Calculated properties

bare p(2x2) Si(100) slab with buckled Si–Si dimers, band of the symmetric C-H stretch of CH3 bonded to N (2 modes per cell) at the reacting site after the step SiMe3(NMe2) → SiMe3* + NMe2*, 1.2 nm² cell / r2SCAN+rVV10 (remark: not checked against measurements; this method's intensities are noisy on Si and Ge, and weak ones by twofold or more; the product may have lower forms) / out-of-plane IR intensity per cell 25 km/mol